r2SCAN+rVV10 predicts that Sr3Ca3SnS8 in R-3m has an elastic shear modulus of 33.2 GPa, an E of 82.1 GPa, a Poisson's ratio ν of 0.24, a crystallographic density Dx of 3.23 g cm⁻³, an inverse volume compressibility of 52.1 GPa and a universal anisotropy of 0.35.
r2SCAN+rVV10 gives TiNiBi in Pmma (remark: elastically unstable) a stiffness coefficient c44 of -2.9 GPa, a stiffness coefficient c55 of 22.8 GPa and a stiffness coefficient c66 of 35.4 GPa.